compound	symmetry	system	functional	remark	result
monoclinic MnS4Ti	No. 10	-	LDA	-	magnetic moment per atom 0.47 Bohr magnetons per atom
Hf2TiC3	P-3m1	neutral Hf-on-Ti antisite, 48-atom cell, from the pure elements	BEEF-vdW	doubtful: it includes the strain energy of another functional's geometry	formation enthalpy -0.27 eV
tetragonal Ag2BGaO4	No. 82	(100) surface plane, 4.8 Å thick film	r2SCAN	-	conduction band minimum below the vacuum level 3.75 eV
akimotoite (MgSiO3)	R-3	Mn substituting for Si, 1 in 8	r2SCAN+rVV10	-	substitutional energy 2.57 eV
monoclinic Ir2O6Sn	No. 12	-	r2SCAN+rVV10	-	calculated VBM–CBM gap 0.00 eV
tetragonal NbRh5Si	No. 123	neutral nitrogen interstitial defect, 28-atom simulation cell, with respect to the elemental phases	HSE06	doubtful: it includes the strain energy of another functional's geometry	formation enthalpy 0.32 eV
Rh2Cu5	C2/c	-	r2SCAN	-	volume per atom 12.3 Å³/atom
trigonal Ba3MnO9Sb2	No. 164	molybdenum atom occupying an antimony lattice site, substitution level 1/4	r2SCAN	-	DOS near EF (about ±0.4 eV) 0.169 states/eV per atom; electron spin polarization in an energy window around EF -10.90 %; net spin magnetization integrated over the cell 9.866 μ_B; largest single-site spin moment (m_max) 4.449 μ_B
tetragonal Ba2NSbSr	No. 123	-	HSE06	-	calculated VBM–CBM gap 0.32 eV
rhombohedral Mn2SiY	No. 160	-	LDA	-	DOS near EF (about ±0.4 eV) 0.839 states/eV per atom
ZnAl2O4 spinel	Fd-3m	P substituting for Zn, 1 in 8	PBEsol+U	-	net spin magnetization integrated over the cell 0.999 μ_B; largest single-site spin moment (m_max) 0.359 μ_B
tetragonal Mg3Ni4Sc	No. 123	(110) surface plane, 10.9 Å thick film	PBEsol	-	surface energy per unit area 1.41 J/m^2
ZrAu2Ga	Fm-3m	-	r2SCAN	doubtful	DOS near EF (about ±0.2 eV) 0.348 states/eV per atom; average vF 7.523 10⁵ m/s
TaH2	Fm-3m	(111) surface, 20.8 Å film	HSE06	doubtful: it includes the strain energy of another functional's geometry	surface energy per unit area 1.02 J/m^2
rhombohedral AlB3N4	No. 160	(11-20) surface plane, 6.7 Å thick film	PBEsol	-	valence band maximum below the vacuum level 5.36 eV
orthorhombic Co8Fe2MnNi	No. 35	(010) surface plane, 15.7 Å thick film	PBEsol+DMFT	-	highest long-lived on-site d-electron moment in the paramagnetic (PM) phase 2.601 μ_B; largest unscreened (instantaneous) d-shell local moment 2.979 μ_B
tetragonal Cs4O4Ru	No. 87	-	r2SCAN+D3(BJ)-ATM	not the ground state	calculated VBM–CBM gap 0.64 eV
monoclinic PdSe6Zr2	No. 12	-	BEEF-vdW	-	DOS near EF (about ±0.2 eV) 0.346 states/eV per atom
orthorhombic IrLa4Zn3	No. 69	-	BLYP	-	DOS near EF (about ±0.4 eV) 0.772 states/eV per atom
orthorhombic Au13Cu3	No. 38	neutral copper vacancy (next to 10 Au and 2 Cu), in the copper-rich limit, using a cell of 32 atoms	r2SCAN	-	formation enthalpy 0.49 eV
rhombohedral Al4CoNi2	No. 166	-	r2SCAN	-	cell parameter a 4.003 Å; c-axis lattice parameter 19.39 Å
trigonal Ga3Y2Zn	No. 156	neutral gallium vacancy (site 1 of 3), 24 atoms per supercell	PBEsol	doubtful: it relaxed to a cell whose proportions differ from the given one's by over 8%	DOS near EF (about ±0.4 eV) 0.477 states/eV per atom
monoclinic MnNaO4Rb2	No. 11	-	HSE06	-	calculated largest spacing between adjacent energy levels near the Fermi level 3.685 eV; calculated energy separation between the highest filled and lowest empty states 3.685 eV; largest single-site spin moment (m_max) 1.634 μ_B
tetragonal Fe2SnU2	No. 127	(100) surface plane, 10.8 Å thick film	PBEsol	-	DOS near EF (about ±0.2 eV) 1.554 states/eV per atom
AgAl	P4/nmm	(100) surface, 8.6 Å film	r2SCAN+D3(BJ)+SOC	doubtful: it includes the strain energy of another functional's geometry	surface energy per unit area 1.37 J/m^2
Heusler GeLiNi2	-	platinum atom occupying a nickel lattice site, substitution level 1/16	PET-OMat-S (machine-learned potential)	-	substitutional energy -0.34 eV
tetragonal Ca2CoGe4Ru3	No. 115	osmium atom occupying a ruthenium lattice site (site 1 of 3), substitution level 1/9	PET-OMat-S (machine-learned potential)	-	substitutional energy 0.62 eV
monoclinic Al2AsIn3N2P2	No. 6	-	PBEsol	-	enthalpy of formation -0.21 eV atom⁻¹
LaScGa2	Fm-3m	(110) surface, 10.0 Å film	HISS	-	DOS near EF (about ±0.2 eV) 0.519 states/eV per atom
rhombohedral CdIn4MgO8	No. 160	neutral interstitial indium, 28-atom simulation cell, with respect to the elemental phases	SOGGA	doubtful: it includes the strain energy of another functional's geometry	formation enthalpy 3.60 eV
tetragonal Cr5MnSi2	No. 115	neutral silicon vacancy, 32 atoms per supercell	HSE06	-	DOS near EF (about ±0.4 eV) 0.524 states/eV per atom
monoclinic MoS3TeW	No. 8	two-dimensional structure, layer count 1	r2SCAN+D3(BJ)	-	average nearest-neighbor distance 2.453 Å; thickness between the outermost atoms 3.495 Å; cell parameter a 3.256 Å; lattice constant b 5.615 Å